film of ZrIr2 on 3C-SiC(110); r2SCAN with HSE06 band edges (remark: this method failed its lab check); barrier height Φ_Bn 0.70 eV; barrier height Φ_Bp 1.52 eV
TaRu on Si(110); r2SCAN with HSE06 band edges (remark: this method failed its lab check); barrier height Φ_Bn 0.53 eV; barrier height Φ_Bp 0.59 eV
hexagonal MoTe2(0001) on a SnSe(010) (Cmcm) substrate; r2SCAN+rVV10 with HSE06 band edges; VBO (film relative to the substrate) -0.64 eV; CBO (film relative to the substrate) 0.08 eV
Ti2AlC on O-terminated diamond(001); DFT-r2SCAN; specific interface energy γ_i -7.11 J/m2